compound & space group & system & method & remark & result & measured \\
\hline
In2GaAsSb2 & P3m1, No. 156 & Te-on-Sb substitution (Te_Sb) (next to 1 Ga and 3 In), on 1 of 12 sublattice sites & DFT-PBE & doubtful: it includes the strain energy of another functional's geometry & substitution energy -0.3 eV & - \\
wurtzite gallium phosphide (11-20) surface & P6_3mc, No. 186 & 7.8 Å slab & PET-MAD-S 1.6 (machine-learned potential) & - & surface energy 0.8 J/m2 & GaP (F-43m): surface energy 2.6 J/m² (single crystal, (100) face, indentation bend fracture) \\
beta-silicon nitride & P6_3/m, No. 176 & neutral Si self-interstitial (Si_i), 28-atom simulation cell, N-rich chemical potentials & SevenNet-0 (machine-learned potential) & - & formation energy 7.2 eV & - \\
TaSiCSn & Pmm2, No. 25 & neutral Sn monovacancy (V_Sn), supercell of 32 atoms & DFT-PBE & - & mean outward shift of the defect site's first shell of neighbours -0.505 Å; largest shift of a host atom 1.507 Å & - \\